Task: estimate the r²SCAN result for the (021) surface of Na2PdSe2 (Cmc21).
Answer: surface energy 0.39 J/m²

Q: What does r²SCAN give for the (21-31) C40 TaSi2 surface?
A: The surface energy is 2.28 J/m².

Task: estimate the r2SCAN+rVV10 result for the (11-22) surface of 1T-GeTe2 (P-3m1).
Answer: surface energy 0.20 J/m²

Task: estimate the r²SCAN result for the (311) four-layer Aurivillius SrBi4Ti4O15 surface (Cmc2_1).
Answer: surface energy 0.93 J/m²

Q: What does r2SCAN+rVV10 give for the (10-1) surface of Pr3GaTe2 (C2/m)?
A: The surface energy is 0.72 J/m².

Q: What does r2SCAN+rVV10 give for the (10-10) Sc2BiP surface (P6_3/mmc)?
A: The surface energy is 1.01 J/m².

Q: What does r²SCAN give for the (10-14) Li4Ta3NbO12 surface (R3)?
A: The surface energy is 1.02 J/m².

Task: estimate the r2SCAN+rVV10 result for the (10-1) surface of InTe5 (Cm) (remark: perhaps lowered by a distortion).
Answer: surface energy 0.28 J/m²

Q: What does r²SCAN give for the (310) Zr4Ru surface (I4/m)?
A: The surface energy is 1.75 J/m².

Q: What does r²SCAN give for the (10-12) Ta3SiN2 surface (P6_3/mmc)?
A: The surface energy is 1.26 J/m².

Task: estimate the r2SCAN+rVV10 result for the (01-18) Ca2N surface (R-3m).
Answer: surface energy 0.88 J/m²

Q: What does r²SCAN give for the (101) DyTcFe surface (Imma)?
A: The surface energy is 2.03 J/m².

Q: What does r2SCAN+rVV10 give for the (114) BaZnBiAs surface (I4/mmm)?
A: The surface energy is 0.69 J/m².

Task: estimate the r²SCAN result for the (100) Ti3MoB4 surface (Pm).
Answer: surface energy 3.52 J/m²

Q: What does r²SCAN give for the (211) Sc3In5O12 surface (Ia-3d) (remark: perhaps lowered by a distortion)?
A: The surface energy is 0.90 J/m².

Q: What does r²SCAN give for the (102) Ti2Pt surface (I4/mmm)?
A: The surface energy is 2.09 J/m².

Task: estimate the r2SCAN+rVV10 result for the (0001) surface of NaHf3S6 (P-3m1).
Answer: surface energy 0.16 J/m²

Q: What does r²SCAN give for the (11-2) TlSr2BiO6 surface (C2/m)?
A: The surface energy is 0.89 J/m².

Task: estimate the r²SCAN result for the (111) La3Si2O surface (C2/c).
Answer: surface energy 0.77 J/m²

Q: What does r²SCAN give for the (30-1) surface of HgGa2Se3 (P21/m)?
A: The surface energy is 0.12 J/m².

Q: What does r²SCAN give for the (1-11) Na4WO5 surface (P-1)?
A: The surface energy is 0.60 J/m².

Q: What does r²SCAN give for the (103) surface of AgCuCdGeSe4 (I-4)?
A: The surface energy is 0.38 J/m².

Q: What does r²SCAN give for the (213) surface of BeCdSn2As4 (I-4)?
A: The surface energy is 0.72 J/m².

Q: What does r²SCAN give for the (021) Sc3Ni3Zn surface (Cmcm) (treated as non-magnetic)?
A: The surface energy is 1.56 J/m².